Computed values

According to HSE06, a Ta vacancy defect (VTa) in LaO<sub>9</sub>Ta<sub>3</sub> in C2/m (4i site at (0.42, 0, 0.26)) (remark: further charges may be stable) has a charge-state transition level (+3/+2) referenced to the VBM of 1.11 eV.
At the r²SCAN+rVV10 level, Pbcn V2C(110) on Fd-3m Bi2Ir2O7(110) (remark: the work of separation and contact potential missed their lab checks) shows a work function difference (V<sub>2</sub>C minus Bi<sub>2</sub>Ir<sub>2</sub>O<sub>7</sub>) of -0.60 eV.